Calculated properties

We ran r²SCAN on MgHfBi intermetallic (space group P4/nmm) and found that its G is 39.0 GPa, its Young's modulus is 98.5 GPa, its Poisson's ratio ν is 0.26, its density is 9.54 g/cm³, its incompressibility K is 69.5 GPa and its universal anisotropy index (5G_V/GR + KV/KR − 6) is 0.42. When t-Te is calculated with r²SCAN+rVV10, the G is 15.8 GPa, the Young's modulus is 39.1 GPa, the Poisson's ratio ν is 0.24, the density is 6.19 g/cm³, the incompressibility K is 21.3 GPa and the universal anisotropy index (5G_V/GR + KV/KR − 6) is 5.1. In the lab, Te (P3121) shows a shear modulus of 15.4 GPa, a Young's modulus of 41 GPa, a Poisson's ratio of 0.33 (hexagonal), a density of 6.24 g/cm³ (hexagonal-rhombohedral, 293 K) and a bulk modulus of 23 GPa (298 K). We ran r²SCAN on HfFeAl intermetallic (space group Imma) and found that its G is 95.4 GPa, its Young's modulus is 232 GPa, its Poisson's ratio ν is 0.21, its density is 9.24 g/cm³, its incompressibility K is 135 GPa and its universal anisotropy index (5G_V/GR + KV/KR − 6) is 0.15. We ran r²SCAN on MgCu2SiSe3S (space group Cm) and found that its G is 27.7 GPa, its Young's modulus is 73.3 GPa, its Poisson's ratio ν is 0.32, its density is 4.43 g/cm³, its incompressibility K is 69.6 GPa and its universal anisotropy index (5G_V/GR + KV/KR − 6) is 0.78.